DFT results

Q: What does r2SCAN-D4//ωB97X-D3(BJ) give for electron-impact ion-pair formation from gas-phase Ge(O)H giving GeO⁺ and H⁻ (remark: not checked against measurements)?
A: The thermodynamic energy threshold E$_{thr}$ at 0 K is 11.05 eV.